## CoCrF₆ in P-1, element: Co
PBEsol+U+V (U and V by linear response) results
largest magnetic moment on any atom calculated with PBEsol+U+V: 3.10 μB